Formula, Space group, Functional, Result
Ca2CoWO6, C2/m, r²SCAN+U, elastic constant C44 63.0 GPa; elastic constant C55 66.3 GPa; elastic constant C66 50.0 GPa; elastic constant C15 -16.7 GPa; elastic constant C25 -7.0 GPa; elastic constant C35 -26.5 GPa
LaGa2Br5, C2/c, r²SCAN+rVV10, n(Br 4p) per atom summed over filled states 5.3; Br 4p-band center vs. VBM (occupied states) -2.60 eV
Ca2YGaTe5, Cmc21, r²SCAN+rVV10, computed lowest direct bandgap including spin-orbit interaction 0.78 eV
Tl3NdTm2Se6, C2/m, r²SCAN+rVV10 shifted to the HSE06 gap, refractive index nb at 589 nm 2.96; refractive index n along [100] at λ = 589 nm 2.96; index of refraction at 589 nm for light polarized perpendicular to the ab-plane 3.08